Computed values

formula  space group  system  experimental value  theory  computed electronic band gap [eV]
ZnBe2N2  P-3m1  -  -  DFT-r2SCAN  3.85
Ba17HgSb6(BO3)6  P31m, No. 157  -  -  HSEsol  1.76
Y2Cu2O2(OH)SeS  P-3m1, No. 164  -  -  r2SCAN+D4  0.00
ZnWN2  P63/mmc, No. 194  -  -  DFT-HSE06  1.22
CaGd7Al7SiO24  P1  -  -  DFT-HSE06  6.72
CsGaSe2  C2/c  start: r²SCAN  -  GW (G0W0 from r2SCAN)  4.30
Sr3MgCdSb2Te2  P2/m, No. 10  -  -  G0W0 with spin-orbit coupling  1.59
Mg2ZnBeTe4  Cm, No. 8  -  -  r2SCAN+rVV10  2.23
Gd6MnO12  R-3  -  -  DFT-r2SCAN  0.00
MnIr4  I4/m, No. 87  -  -  DFT-r2SCAN  0.00
RbTh2P3  P63/mmc, No. 194  -  -  HSEsol  1.31
Ga21Si2As21  P1, No. 1  -  -  r2SCANh  1.37
SrAg2GeS4  Ama2  -  SrAg2GeS4 (tetragonal): band gap 1.73 eV  HSE06+D3  2.10
BaZrSe3  Pnma, No. 62  -  -  DFT-HSE06  0.97
Li5Ga11Sb6SiSe9S3  P1, No. 1  -  -  DFT-HSE06  1.92
Bi3Sc2IrO9  P-3, No. 147  -  -  HSE06+D3  2.54
Be4Te3Se  I-42m  -  -  DFT-r2SCAN  2.44
LuAl3Te6  P-31c, No. 163  -  -  DFT-HSE06  2.39
BaLaYSiO3N2  Fmmm  -  -  DFT-HSE06  2.78
Mg2TiO4  Pnma, No. 62  -  -  DD-r2SCANH  7.70
La8Ti7SnRuSb7O48  P312  -  -  DFT-r2SCAN  1.67
CsNa2Lu7O12  C2/m, No. 12  -  -  DFT-HSE06  5.56
InTaN2  P63/mmc, No. 194  -  -  DFT-HSE06  0.33
Mg2SnSe2I2  R-3m  -  -  G0W0 with spin-orbit coupling  2.13